Computed values

formula & case & method & remark & result \\
\hline
CF3CHO adsorbed on the Rh(211) surface & - & detailed balance with unit sticking on rev-vdW-DF2 & this method missed its lab check on binding energies & log10 k_des(200 °C) in s⁻¹ 1.6; log10 k_des(300 °C) in s⁻¹ 4.4; log10 k_des(400 °C) in s⁻¹ 6.3 \\
H interstitial in amorphous In-Ga-Zn-O (In:Ga:Zn = 3:2:1) & charge -1, as a hydroxyl whose O is bonded to Ga at 1.87 Å, In at 2.14 Å, with the next O 1.77 Å from H & r²SCAN & a learned potential made the glass; this method's wavenumbers just missed their lab check & harmonic ν(O-H) 3185 cm^-1; O-H bond length 0.991 angstrom; Q_B(H) 0.61 e \\
Ru(0001), with a quarter layer of O in hcp hollows (2×2) & surface Ru atom (bonded to 9 Ru, and to N of the adsorbate; 1.1 Å below the adsorbate-free surface's top heavy atom) beside reacted SiH2(NMe2)2 (split into C4H12N2Si (on O and Ru) and 2 × H (on Ru)), coverage 0.99 per nm² & r2SCAN+rVV10 & other products may be lower & min. Ru-Ru bond distance 2.57 angstrom; longest Ru–Ru bond length 2.80 angstrom; ruthenium–nitrogen bond distance to the adsorbate 2.24 angstrom \\
an O vacancy near the interface of amorphous HfO2 on amorphous InGaZn4O7 & 2.7 Å into the amorphous InGaZn4O7 from interface 1, at a site bonded to 1 Ga + 3 Zn & HSE & one site in one model; shallow levels aren't counted; includes a wider rearrangement of the stack; a lower structure may be missing & stable charge state q for any E_F in the a-InGaZn4O7 gap 2 e \\
hcp Ru(0001) / NiSi(010) (MnP type) junction & listed from the bottom up, matched at 13:3 surface cells, strained by up to 2.8%, each crystal's close-packed rows turned from the last one's by 3° & r²SCAN & an idealized interface; a lower structure may exist & interfacial layer separation between the bottom Ru and the top NiSi 2.07 angstrom; interfacial Ru-Si bond length (shortest), lower Ru and upper NiSi 2.34 angstrom; interfacial Ru-Ni bond length (shortest), lower Ru and upper NiSi 2.44 angstrom \\
β-Si3N4(0001) functionalized with NH2 at 6.0/nm² and NH at 6.0/nm² & band of the scissor of NH2 bonded to Si (6 modes per cell) at the reacting site after the step N-MoF5* + N2H4 → N-MoF4(NHNH2)* + HF (earlier: MoF6 binds at N-H and loses F as HF; one surface proton had also moved), 1.5 nm² cell & GGA-PBEsol & not checked against measurements; the product may have lower forms; rough, from few k-points & sum of the two in-plane components of the infrared intensity per cell 240 km/mol \\
the gas-phase dissociative ionization e⁻ + Nb(SiH3)Cl4 → Nb(SiH3)Cl3⁺ + Cl + 2 e⁻ & - & B2GP-PLYP-D3(BJ)//ωB97X-D3(BJ) & not checked against measurements & thermochemical threshold at 0 K 10.96 eV \\
amorphous In-Ga-Zn oxide (In:Ga:Zn = 5:1:6) & O atom (bonded to 3 In and 1 Zn; 3.36 Å from the defect) at an O vacancy holding one H (charge +1; as H on metal; the missing O was bonded to 1 In and 3 Zn; nearest metals Zn at 1.8 Å, In at 2.1 Å, Zn at 2.4 Å, Zn at 2.4 Å and In at 3.6 Å) & LAK on r2SCAN geometries & such values missed their lab check; a learned potential made the glass & ¹⁷O quadrupole coupling constant (C_Q) 2.57 MHz \\
P42/nmc ZrO2 with 12.5 cation% Ce layered plane by plane into adjacent cation planes normal to the polar phase's c-axis & stress-free, Zr28Ce4O64 cell & r2SCAN+rVV10 & not checked against measurements & calculated energy band gap (counting any defect levels) 2.56 eV \\
half-monolayer (2×1) phase of O in triply coordinated sites on Mo(110) & surface Mo atom (bonded to O and 10 Mo, and to O of the adsorbate; 1.0 Å below the adsorbate-free surface's top heavy atom) beside intact adsorbed AlMe2(OiPr), coverage 0.89 per nm² & r2SCAN+rVV10 & at best metastable, as a reacted form is lower & interatomic distance between bonded Mo and O atoms 2.05 angstrom; min. Mo-Mo bond distance 2.56 angstrom; longest Mo–Mo bond length 3.22 angstrom; molybdenum–oxygen bond distance to the adsorbate 2.34 angstrom \\
gas-phase reaction TaBr → Ta + Br & - & a collision-limit estimate on ωB97M-V//PBE0-D3(BJ) & not checked against measurements; spin-orbit coupling is treated only roughly; a ground state's spin is unsure & maximum possible log10 k∞ at 200 °C, k∞ in s⁻¹ -21.0; maximum possible log10 k∞ at 300 °C, k∞ in s⁻¹ -14.8; maximum possible log10 k∞ at 400 °C, k∞ in s⁻¹ -10.4 \\
indium zinc oxide (amorphous, 1 In per 3 Zn) & H atom (neighbours Zn at 1.64 Å (which has 3 O), In at 1.89 Å (5 O); nearest O at 2.59 and 2.64 Å) at an O vacancy holding one H (charge -1; as H on metal; the missing O was bonded to 2 In and 2 Zn; nearest metals Zn at 1.8 Å, In at 2.0 Å, In at 2.3 Å, Zn at 2.4 Å and Zn at 3.3 Å) & LAK on r2SCAN geometries & such values missed their lab check, which had only other elements; a learned potential made the glass; it may ionize in a larger cell; metals trap two of the electrons, and in HSE06 such forms are almost never as stable as charge +1 & NQCC C_Q for ²H 0.078 MHz; EFG asymmetry parameter η 0.18 \\